First-principles data

BaZnPb6 in P4/mmm, tetragonal by HSE06 → volume 33.6 Å³/atom
LaRhIn4Si2 in P4/mmm, tetragonal by HSE06 → calculated band gap 0.00 eV
PtCoAl in C2/m, monoclinic by GGA-PBEsol → lattice constant a 8.025 Å, lattice constant b 3.834 Å, lattice constant c 5.157 Å, density 12.05 g/cm³, mean distance to the nearest neighbour 2.548 Å, β of the conventional cell 102.7 °
Cr4Fe2AlGa in Pmmn, orthorhombic, (010)-plane biaxial strain: -3%, cell clamped out of plane by LDA → calculated band gap 0.00 eV
CuPt-ordered Ga2PAs in R3m, at 1 GPa by GGA-PBEsol → lowest optical phonon at the zone centre (negative if imaginary) 66.10 cm⁻¹
Ru2CuAl6 in C2/m, monoclinic, atomic ordering with C2/m symmetry by MACE-MPA-0 (machine-learned potential) → formation energy -0.31 eV/atom
Ag2CdGeS3Se in Cm, monoclinic by BLYP → mean electron effective mass 0.10 m_e
beta-V2O5, (001)-plane biaxial strain: +2%, cell clamped out of plane by r2SCAN+D3(BJ) → mean distance to the nearest neighbour 1.708 Å, shortest distance from V to its first shell of neighbours 1.576 Å, longest distance from V to its first shell of neighbours 1.886 Å
Zn3Hg2S4Se in I-4m2 by r2SCAN-L → calculated band gap 0.57 eV
MnPt6In in P4/mmm, tetragonal, sheared by +1.8% between the [110] and [001] axes by r²SCAN → mean distance to the nearest neighbour 2.759 Å, shortest distance from Pt to its first shell of neighbours 2.743 Å, longest distance from Pt to its first shell of neighbours 2.876 Å
Pt3Ni2CuAl6 in Cmmm by r²SCAN → lattice constant a 5.785 Å, lattice constant b 17.47 Å, lattice constant c 3.174 Å, density 9.606 g/cm³, mean distance to the nearest neighbour 2.580 Å, shortest distance from Ni to its first shell of neighbours 2.564 Å
Ir4HgIn3 in P4/mmm by MACE-MPA-0 (machine-learned potential) (remark: doubtful: it relaxed to a cell whose proportions differ from the given one's by over 8%) → formation energy 0.11 eV/atom
RbKNaSb in P6_3mc, hexagonal by PET-MAD-S 1.6 (machine-learned potential) → formation energy -0.58 eV/atom
In6WO12 in R-3, rhombohedral, under uniaxial strain of +3.6% in the [0001] direction by HSE06@PBE → calculated smallest direct gap 3.528 eV
K3AlF6 in Fm-3m, cubic, (001)-plane biaxial strain: +2% by evGW@r2SCAN → calculated smallest direct gap 11.68 eV
VReSe2Te2 in P-6m2, hexagonal by rev-vdW-DF2 → net magnetic moment 0.14 μB/atom